Computed values

ordered Sc0.5In0.5N (space group No. 123) by GGA-PBEsol (remark: doubtful) => static relative permittivity 61
Cu2ScAlO4 (space group No. 164) by SevenNet-l3i5+D3(BJ) (machine-learned potential) => incompressibility 156 GPa
ZnSn3O4 (space group No. 99), at 3 GPa by r2SCAN+rVV10 => a-axis lattice constant 3.788 Å, lattice parameter c 8.741 Å, volumetric mass density 6.429 g cm⁻³, average distance from each atom to its closest neighbor 2.116 Å, shortest Sn–neighbor distance in the first coordination shell 2.185 Å, distance from tin to the furthest atom in its first coordination sphere 2.230 Å
ScTaFe2 (space group No. 225) by PW91 => calculated band gap 0.0 eV